Simulation summary

With r2SCAN, we obtain for a single bismuth impurity atom in hexagonal tungsten monocarbide (remark: it replaces W) a solution energy at the solubility limit of 8.07 eV and a ΔV on adding the solute of 8.4 Å³ per solute atom. Calculations on a dilute Ir solute in Ti3Rh2In3 (space group P-62m) with r2SCAN (remark: it replaces Rh) yield a solution energy at the solubility limit of -0.01 eV and a ΔV on adding the solute of 0.5 Å³ per solute atom. Calculations on a single scandium impurity atom in MoRu3 (space group P-6m2) with r2SCAN (remark: it replaces Ru) yield a solution energy at the solubility limit of 0.64 eV and a ΔV on adding the solute of 5.0 Å³ per solute atom. Calculations on a single iridium impurity atom in hexagonal Mn3Sn with r2SCAN (remark: it replaces Sn) yield a solution energy at the solubility limit of 0.32 eV and a ΔV on adding the solute of -7.4 Å³ per solute atom. With r2SCAN, we obtain for a single tin impurity atom in Chevrel-phase Mo3S4 (remark: it replaces S) a solution energy at the solubility limit of 0.77 eV and a ΔV on adding the solute of 2.4 Å³ per solute atom. With r2SCAN, we obtain for a dilute Hf solute in NbP (space group I41md) (remark: it replaces Nb) a solution energy at the solubility limit of 0.56 eV and a ΔV on adding the solute of 4.0 Å³ per solute atom. With r2SCAN, we obtain for a single gallium impurity atom in chromium monogermanide (space group P213) (remark: it replaces Ge) a solution energy at the solubility limit of 0.22 eV and a ΔV on adding the solute of 0.9 Å³ per solute atom. With r2SCAN, we obtain for a single scandium impurity atom in NiPd3Si4 (space group P21/m) (remark: it replaces Si) a solution energy at the solubility limit of 1.57 eV and a ΔV on adding the solute of 6.3 Å³ per solute atom. With r2SCAN, we obtain for a single arsenic impurity atom in B1 zirconium(III) nitride (remark: it replaces N) a solution energy at the solubility limit of 3.59 eV, a ΔV on adding the solute of 15.9 Å³ per solute atom and an E_bind of the solute with its most strongly bound neighboring vacancy of 1.23 eV. With r2SCAN, we obtain for a single germanium impurity atom in Cu3Sn (space group P63/mmc) (remark: it replaces Sn) a solution energy at the solubility limit of 0.13 eV and a ΔV on adding the solute of -6.1 Å³ per solute atom. With r2SCAN, we obtain for a dilute F substitutional on O in monostrontium ruthenate (space group Pnma) a solution energy at the solubility limit of 1.36 eV and a ΔV on adding the solute of 3.3 Å³ per solute atom. With r2SCAN, we obtain for a dilute Co solute in NiCu3 (space group Pm-3m) (remark: it replaces Cu) a solution energy at the solubility limit of 0.38 eV, a ΔV on adding the solute of 0.3 Å³ per solute atom and a solute magnetic moment of 2.1 Bohr magnetons. Calculations on a single manganese impurity atom in Zr6RhTe2 (space group P-62m) with r2SCAN (remark: it replaces Rh) yield a solution energy at the solubility limit of 0.18 eV, a ΔV on adding the solute of 0.2 Å³ per solute atom and a solute magnetic moment of 3.0 Bohr magnetons. Calculations on a single zirconium impurity atom in C49 titanium disilicide (space group Cmcm) with r2SCAN (remark: it replaces Ti) yield a solution energy at the solubility limit of 0.36 eV and a ΔV on adding the solute of 7.6 Å³ per solute atom. Calculations on a dilute Ba substitutional on Ti in B27-titanium monoboride with r2SCAN yield a solution energy at the solubility limit of 7.59 eV and a ΔV on adding the solute of 11.2 Å³ per solute atom. Calculations on a dilute O substitutional on C in orthorhombic molybdenum hemicarbide with r2SCAN yield a solution energy at the solubility limit of 1.90 eV and a ΔV on adding the solute of 0.2 Å³ per solute atom. Calculations on a single tin impurity atom in D023-ZrGa3 with r2SCAN (remark: it replaces Ga) yield a solution energy at the solubility limit of 0.33 eV and a ΔV on adding the solute of 7.5 Å³ per solute atom. Calculations on a single manganese impurity atom in L1₂-ordered Pt3Ag with r2SCAN (remark: it replaces Ag) yield a solution energy at the solubility limit of -0.03 eV, a ΔV on adding the solute of -2.3 Å³ per solute atom and a solute magnetic moment of 4.1 Bohr magnetons. Calculations on a single niobium impurity atom in Hf3Cu4Si2 (space group P-62m) with r2SCAN (remark: it replaces Hf) yield a solution energy at the solubility limit of 0.46 eV and a ΔV on adding the solute of -3.2 Å³ per solute atom. Calculations on a dilute C substitutional on B in AlB2-type tantalum diboride with r2SCAN yield a solution energy at the solubility limit of 2.70 eV, a ΔV on adding the solute of -0.8 Å³ per solute atom and an E_bind of the solute with its most strongly bound neighboring vacancy of 0.86 eV. With r2SCAN, we obtain for a single gallium impurity atom in hexagonal dipalladium silicide (remark: it replaces Si) a solution energy at the solubility limit of -0.12 eV and a ΔV on adding the solute of 2.5 Å³ per solute atom. With r2SCAN+rVV10, we obtain for a single aluminum impurity atom in Y5In2Bi2 (space group Cmce) (remark: it replaces In) a solution energy at the solubility limit of 0.01 eV and a ΔV on adding the solute of -4.8 Å³ per solute atom. Calculations on a dilute Cu solute in orthorhombic CoSe2 (space group Pnnm) with r2SCAN (remark: it replaces Co) yield a solution energy at the solubility limit of 0.33 eV, a ΔV on adding the solute of 5.6 Å³ per solute atom and a solute magnetic moment of -0.2 Bohr magnetons. With r2SCAN, we obtain for a single tin impurity atom in NbNiP (space group Pnma) (remark: it replaces P) a solution energy at the solubility limit of 1.61 eV and a ΔV on adding the solute of 11.4 Å³ per solute atom.